DFT results

| crystal | space group | method | result |
|---|---|---|---|
| Zr$_{2}$Fe$_{3}$Ru | P6$_{3}$/mmc, #194 | r2SCAN | net magnetization 0.78 T; spin polarization of the density of states at the Fermi level -16 % |
| Cu2MnAl Heusler alloy | Fm-3m | r2SCAN | minimum Cu–Al interatomic distance 2.56 Å; minimum Cu–Mn interatomic distance 2.56 Å |
| lithium samarium antimonide (Li3SmSb2) | P-3m1 | r2SCAN | N_5d(E$_{F}$) of Sm in states/(eV·Sm atom) 0.063; N_5s(E$_{F}$) of Sb in states/(eV·Sb atom) 0.00; N_5p(E$_{F}$) of Sb in states/(eV·Sb atom) 0.011 |
| CuZrF$_{6}$·4H$_{2}$O | P2$_{1}$/c, #14 | r²SCAN+rVV10 | minimum O–H interatomic distance 0.98 Å; minimum H–F interatomic distance 1.67 Å; minimum Cu–O interatomic distance 1.96 Å; minimum Zr–F interatomic distance 1.99 Å |